Calculated properties

crystal	system	functional	remark	result
V_As with H added near the fully strained In0.5Ga0.5As/InP(001) interface	0.8 Å from interface 1 on the In0.5Ga0.5As side	HISS	one site in one model; a metastable level in HSE06; its depth differs with its charge; the same calculation in HSE06 missed its lab check	defect transition level (+2/+1) above E_V of In0.5Ga0.5As 0.64 eV
As-vacancy defect near the Al2O3–In0.5Ga0.5As(001) (cation-terminated) interface	4.9 Å deep in In0.5Ga0.5As, measured from interface 1 (upper cation-terminated (001) face of In0.5Ga0.5As against Al2O3), 2 Ga + 2 In neighbours	HISS	one site in one model; one charge is only metastable; the defect moves or rebonds away from this site; the same calculation in HSE06 missed its lab check	defect transition level (-1/-3) above E_V of In0.5Ga0.5As 1.33 eV